Simulation summary

Calculations on an H atom (of a hydroxyl; nearest O at 0.975 and 2.25 Å; its O has Ga at 1.85 Å (which has 4 O), Zn at 1.99 Å (4 O)) at an O vacancy holding two H (charge +2; as one H on metal and a hydroxyl; the missing O was bonded to 1 In, 1 Ga and 2 Zn; nearest metals Ga at 1.8 Å, In at 2.1 Å, Zn at 2.4 Å, Zn at 2.5 Å and In at 3.5 Å) in amorphous InGaZnO4 quenched at 270 K/ps with LAK on r2SCAN geometries (remark: such values missed their lab check, which had only other elements; a learned potential made the glass) yield a ²H QCC (C_Q) of 0.267 MHz and an electric-field-gradient (EFG) asymmetry η of 0.03.